Computed values

Crystal & System & Theory & Remark & Log10 of the rate constant of crossing the barrier in s⁻¹ (from an intermediate, 25 °C) & Log10 of the rate constant of crossing the barrier in s⁻¹ (from an intermediate, 250 °C) & Log10 of the rate constant of crossing the barrier in s⁻¹ (from an intermediate, 600 °C) \\
\hline
hydrogen-terminated silicon (111) with one Si-H bond per top-layer atom & etch step (*Si)Si(OH)3 + H2O(g) + H2O(g) → *SiH + H2O(g) + Si(OH)4(g) (H2O breaking the last Si-Si back bond, with a second H2O as the proton's relay; once the site has reacted with 2 H2O), lateral cell size: 1.15 nm² & transition-state theory on HSE06-D3(BJ)//r2SCAN+rVV10 & r2SCAN+rVV10 missed its lab check on barriers & -11.3 & -1.8 & 3.2 \\